{"compound": "unsupported (001) nanosheet comprising 6 cationic layers of m-HfO2 (P21/c)", "system": "after adsorption of 2 HF per 26 Å² on each of the two surfaces", "method": "r²SCAN+rVV10", "remark": "not checked against measurements; sensitive to the arrangement of H", "separation of cation layers 1 and 2 (layer 1 at the face with the higher vacuum level) [angstrom]": 2.610, "separation of cation layers 2 and 3 (layer 1 at the face with the higher vacuum level) [angstrom]": 2.593, "separation of cation layers 3 and 4 (layer 1 at the face with the higher vacuum level) [angstrom]": 2.591, "separation of cation layers 4 and 5 (layer 1 at the face with the higher vacuum level) [angstrom]": 2.585, "separation of cation layers 5 and 6 (layer 1 at the face with the higher vacuum level) [angstrom]": 2.615}
{"compound": "unsupported (001) nanosheet comprising 6 cationic layers of m-ZrO2 (P21/c)", "system": "2×1 in-plane supercell, unpassivated", "method": "r²SCAN+rVV10", "remark": "not checked against measurements", "separation of cation layers 1 and 2 (layer 1 outermost, mean of the two faces) [angstrom]": 2.575, "separation of cation layers 2 and 3 (layer 1 outermost, mean of the two faces) [angstrom]": 2.649, "separation of cation layers 3 and 4 (layer 1 outermost, mean of the two faces) [angstrom]": 2.648}